Q: What does r2SCAN with HSE06 band edges give for a Ru(i) center in ferroelectric orthorhombic ZrO2 (remark: a lower state may be missing; less sure for a partly filled d or f shell; the host's gap may be too narrow)?
A: The trap level Et − Ev (+3/+2) is 1.88 eV, the trap depth Ec − Et (+3/+2) is 3.62 eV, the trap level Et − Ev (+2/0) is 3.41 eV, the trap depth Ec − Et (+2/0) is 2.09 eV, the trap level Et − Ev (0/-2) is 4.44 eV and the trap depth Ec − Et (0/-2) is 1.05 eV.

Q: What does HSE give for Zn on Si's site in beta-Si3N4 (P63/m) (remark: the host's gap may be too narrow)?
A: The trap level Et − Ev (0/-1) is 0.70 eV, the trap depth Ec − Et (0/-1) is 5.06 eV, the trap level Et − Ev (-1/-2) is 1.49 eV and the trap depth Ec − Et (-1/-2) is 4.28 eV.

Q: What does HSE give for a Si(O) center in ordered Hf0.5Zr0.5O2 (P-1) (ordered alloy, 2i site coordinated by 1 Hf, 2 Zr and 1 O, mean distance 2.20 Å) (remark: an unsure finite-size correction; the host's gap may be too narrow)?
A: The trap level Et − Ev (+6/+4) is 2.66 eV and the trap depth Ec − Et (+6/+4) is 2.79 eV.

Task: estimate the G0W0 from r2SCAN + r2SCAN relaxation energies result for a H(i) center in c-BAs (remark: not converged with the cell's size; not checked against measurements).
Answer: trap level Et − Ev (+1/0) 0.81 eV and trap level Et − Ev (0/-1) 1.11 eV

Q: What does DD-r2SCAN give for the N(O)–V(O) center in InGaZnO4 (P2/m) (ordered cation sublattice, sites O(2 Ga + 2 Zn, d̄ = 2.03 Å) and O(3 In + 1 Zn, d̄ = 2.12 Å), M = 0 μB at q = +3 and 1 μB at q = +2) (remark: one charge is never the lowest (negative U); the pair isn't bound at some charges)?
A: The trap level Et − Ev (+3/+2) is 0.96 eV and the trap depth Ec − Et (+3/+2) is 3.12 eV.

Q: What does r²SCAN give for the B(Si)–V(O) center in alpha-quartz SiO2 (lowest formation energy configuration for each q) (remark: its two charges lie on unlike sites or axes; not checked against measurements)?
A: The trap level Et − Ev (+1/0) is 3.74 eV, the pressure derivative of the (+1/0) level position above the valence-band maximum is 1 meV/GPa and the pressure coefficient of EC − ε(+1/0) is 92 meV/GPa.

Q: What does HSE give for an As(Se) center in hexagonal CdSe (remark: spin-orbit coupling matters here, and is left out; not checked against measurements)?
A: The trap level Et − Ev (0/-1) is 0.60 eV and the trap depth Ec − Et (0/-1) is 0.98 eV.
When CdSe (P63mc) is measured, the defect level above the valence band is 750 meV (for As, acceptor).

Q: What does r2SCAN with HSE06 band edges give for a Ni(B) center in c-BN (remark: less sure for a partly filled d or f shell; a charge may not be stable; the host's gap may be too narrow; this method missed its lab check)?
A: The trap level Et − Ev (+2/+1) is 0.16 eV and the trap depth Ec − Et (+2/+1) is 5.63 eV.

Task: estimate the r2SCAN with HSE06 band edges result for a Mo(C) center in 4H-SiC (2b site, CN = 4 (Si), d_avg = 1.88 Å) (remark: less sure for a partly filled d or f shell; an unsure finite-size correction; the host's gap may be too narrow).
Answer: trap level Et − Ev (+3/+2) 0.59 eV and trap depth Ec − Et (+3/+2) 2.55 eV

Task: estimate the HSE result for W on Hf's site in free-standing monolayer 1T-HfS2 (remark: such values missed their lab check).
Answer: trap level Et − Ev (0/-1) 1.44 eV, trap depth Ec − Et (0/-1) 0.75 eV and CTL (0/-1) w.r.t. vacuum -5.62 eV

Q: What does DD-RSH-CAM give for a La(Al) center in ordered In0.125Al0.875N (Cm) (atomically ordered alloy, substitution at the 2a Wyckoff site, 4 neighbouring N atoms, average site–N distance 1.91 Å) (remark: a charge may not be stable; less sure for a partly filled d or f shell)?
A: The trap level Et − Ev (+2/+1) is 0.25 eV, the trap depth Ec − Et (+2/+1) is 4.98 eV, the trap level Et − Ev (+1/0) is 0.92 eV and the trap depth Ec − Et (+1/0) is 4.30 eV.

Q: What does dielectric-dependent range-separated hybrid r2SCAN give for a vacancy of W in free-standing monolayer WSSe (Janus 2H) (remark: such values missed their lab check)?
A: The trap level Et − Ev (-1/-2) is 2.48 eV, the trap depth Ec − Et (-1/-2) is 0.29 eV and the CTL (-1/-2) w.r.t. vacuum is -3.64 eV.